DFT results

CaZrGe2O7 in C2 by HSE → volume 13.4 Å³ per atom
intermetallic Ca2Ag12Ga5 in R-3m by r²SCAN → volume 18.8 Å³ per atom
InSbSe3 in Pnma by r2SCAN+rVV10 → volume 27.1 Å³ per atom
intermetallic Sc5ZrCu4 in P4/mmm by r²SCAN → volume 18.3 Å³ per atom